Simulation summary

* γ-tellurium dioxide(011) surface: band alignment (HSE06, as a correction to r2SCAN) (remark: about 0.6 eV more on a face of like energy) barrier for electrons from cubic SiC by HSE06 1.71 eV
* BaV2O6 (barium metavanadate) in C222, No. 21, (010) face, atoms: as cut, against: SiC: band alignment (HSE06, as a correction to r2SCAN) barrier for electrons from cubic SiC by HSE06 3.09 eV, barrier for holes from cubic SiC by HSE06 -0.81 eV, limiting barrier from cubic SiC by HSE06 -0.81 eV
* HfTiO4 (hafnium titanate) in P21212, No. 18, (111) face: band alignment (HSE06, as a correction to r2SCAN) (remark: about 0.6 eV less on a face of like energy) barrier for electrons from cubic SiC by HSE06 0.26 eV, limiting barrier from cubic SiC by HSE06 at the most stable face 0.26 eV
* calcite-type indium borate(10-14) surface in R-3c, No. 167: band alignment (HSE06, as a correction to r2SCAN) barrier for electrons from cubic SiC by HSE06 0.59 eV, barrier for holes from cubic SiC by HSE06 1.89 eV, limiting barrier from cubic SiC by HSE06 at the most stable face 0.59 eV
* HfZrO4 (HZO) in P21/c, No. 14, (11-1) face: band alignment (HSE06, as a correction to r2SCAN) barrier for electrons from cubic SiC by HSE06 1.34 eV, barrier for holes from cubic SiC by HSE06 1.85 eV, limiting barrier from cubic SiC by HSE06 at the most stable face 1.34 eV
* ScTaO4 (scandium tantalate) in C2/c, No. 15, (010) face, atoms: as cut, against: SiC: band alignment (HSE06, as a correction to r2SCAN) barrier for electrons from cubic SiC by HSE06 0.97 eV, barrier for holes from cubic SiC by HSE06 2.23 eV, limiting barrier from cubic SiC by HSE06 0.97 eV
* SrBa2TeO6(01-12) surface in R-3, No. 148: band alignment (HSE06, as a correction to r2SCAN) (remark: from the mean of two faces 0.8 eV apart; about 1.3 eV more on a face of like energy) barrier for electrons from cubic SiC by HSE06 4.15 eV